1. ordered PdTe₀.₇₅Se₁.₂₅ [P3m1, #156]: DFT (r2SCAN) average volume per atom 21.9 Å3/atom